Calculated properties

peroxide center from intrinsic hole trapping (q = +2) in amorphous indium-gallium-zinc oxide with a metal atom ratio of 1:2:1, on atoms within a few Å of an O site at the top of the valence band, originally bonded to Ga at 1.88 Å, Zn at 1.95 Å, Zn at 2.00 Å, Zn at 2.08 Å, Fermi level at the conduction band minimum, against the perfect film by DD-PBE0 (remark: a learned potential made the glass; not checked against measurements, and a related check on crystals missed; one site in one model) -> energy required to form the defect in charge state +2 4.23 eV
interstitial O$_2$ in an amorphous In–Ga–Zn oxide with atomic ratio In:Ga:Zn = 5:1:3, site: beside a void, form at q = 0: triplet O$_2$, metal bonds: none on either O, E$_C$ − E$_F$ = 0 eV, reference: O$_2$(g) by HISS (remark: a learned potential made the glass; not checked against measurements, and a related check on crystals missed; without dispersion; one site in one model) -> energy required to form the defect in charge state 0 0.75 eV, energy required to form the defect in charge state -1 -0.10 eV
AlN(10-10), with one NH2 on each top Al and one H on each top N, reaction NH2* + H2S → SH* + NH3 (surface group's replacement), 0.93 nm² cell by HSE06-D3(BJ)//r2SCAN+rVV10 (remark: not checked against measurements) -> energy change on reactant adsorption (adsorbed minus separated) -0.40 eV, final-state energy with the by-product desorbed, referenced to the isolated reactants -0.33 eV, overall reaction energy at the most favourable site found (isolated reactants → isolated products) -0.50 eV, reaction energy ΔE from non-interacting reactants to adsorbed products, desorption not included -0.73 eV, ΔE for desorption of the volatile product 0.40 eV
monoclinic HfO$_2$(-111) hydroxylated to 2.3 bridged and 2.3 terminal OH groups/nm², surface O atom (bonded to 2 H and Hf; donating an H bond to O; 0.4 Å above the adsorbate-free surface's top heavy atom) beside reacted CF3COOH (split into C2F3O2 (on Hf) and H (on O)), surface coverage 0.76 nm⁻² by PBEsol ΔSCF on r2SCAN+rVV10 geometries (remark: its lab check passed, but had no case like this; other products may be lower) -> O 1s binding energy (referenced to the vacuum level of the adsorbate-free surface, calibrated to one measured line) 538.32 eV, ΔE$_B$(O 1s) relative to the substrate line 2.98 eV
non-crystalline In–Ga–Zn oxide with [In]:[Ga]:[Zn] = 2:2:1, O atom (bonded to 1 In, 1 Ga and 1 Zn; 2.74 Å from the defect) at interstitial H (charge +1; as a hydroxyl; nearest metals Ga at 2.3 Å, Ga at 2.5 Å, Zn at 2.6 Å, In at 2.7 Å and Zn at 3.2 Å) by HSE06 on r2SCAN geometries (remark: such values missed their lab check; a learned potential made the glass) -> nuclear quadrupole coupling constant C_Q of ¹⁷O 5.59 MHz
dissociative electron capture by gaseous FSO$_3$H to form the SO$_2$F⁻ anion and neutral OH, parent molecule: fluorosulfonic acid by PBE0-D3(BJ)//ωB97X-D3(BJ) (remark: not checked against measurements) -> minimum energy thermochemically required for the reaction at 0 K 0.11 eV
NO adsorbed on Si(100)-(2×1) with one OH and one H per dimer, all OH on the same side of the row, molecular adsorbate, areal density 0.85 nm⁻² by ωB97M-V//r2SCAN+rVV10 (remark: not checked against measurements; at best metastable, as a reacted form is lower in r2SCAN+rVV10) -> E$_{slab}$+ads − E$_{slab}$ − E$_{ads}$,free -0.21 eV
F on O's site in amorphous In-Ga oxide (In:Ga = 1:5), at an O site originally bonded to Ga at 1.84 Å, Ga at 1.84 Å, Ga at 1.92 Å, Fermi level at the conduction band minimum, against ½F2 and ½O2 by r²SCAN (remark: a learned potential made the glass; not checked against measurements; one site in one model) -> energy required to form the defect in charge state +1 0.46 eV, energy required to form the defect in charge state -1 1.29 eV